| compound | symmetry | system | functional | remark | result |
|---|---|---|---|---|---|
| ScCr2Te4 | C2/m | (001) surface, 6.1 Å film | TASK | doubtful | work function 5.24 eV |
| Sc5Co | C2/m | (100) face, 15.2 Å thick film | HSE | - | theoretical band gap 0.00 eV |
| Ti10Ga6N | P-31m | Al_Ga defect, with 8.33% aluminum | r²SCAN | - | density of states within about 0.4 eV of the Fermi level 0.849 states/eV per atom |
| Co2PdNi | P-6m2 | (11-20) face, 3.8 Å thick film | HSE | doubtful: the cells may be in different spin or electronic states, so their differences needn't come from the stated change | density of states within about 0.2 eV of the Fermi level 0.229 states/eV per atom; spin polarisation near the Fermi level -7.92 %; largest spin moment on one atom 2.292 μB |
| CdHg4S2Se3 | Imm2 | (010) face, 8.5 Å thick film | HSE | - | electron affinity 4.54 eV |
| MoAl5 | R-3c | Fe_Al defect (next to 9 Al and 3 Mo), with 3.33% iron | GGA-PBEsol | - | density of states within about 0.4 eV of the Fermi level 0.273 states/eV per atom; spin polarisation near the Fermi level -15.73 %; net spin moment of the cell 2.612 μB; largest spin moment on one atom 2.108 μB |
| In5Ga2AlN8 | P3m1 | neutral V_Ga defect (site 2 of 2), 48-atom supercell, referenced to the pure elements | DFT-LDA | doubtful: it includes the strain energy of another functional's geometry | formation energy 7.06 eV |
| InAlN2 | Pmn21 | neutral V_In defect (site 2 of 2), 32-atom supercell, referenced to the pure elements | HSE | - | formation energy 6.33 eV |